First-principles data

- Cu2Ni3Sn2 (C2/m), +0.75% biaxial strain in the (001) plane: r2SCAN lattice constant a 11.47 Å, b lattice parameter 4.057 Å, c lattice constant 4.855 Å, calculated density 8.116 g/cm³, mean nearest-neighbour distance 2.437 Å, minimum first-shell distance around Sn 2.512 Å
- BaLaZnNbO6 (#1), -2% uniaxial strain along [001]: PBEsol lattice constant a 5.675 Å, b lattice parameter 5.677 Å, c lattice constant 5.573 Å, calculated density 6.793 g/cm³, mean nearest-neighbour distance 2.094 Å, minimum first-shell distance around Ba 2.600 Å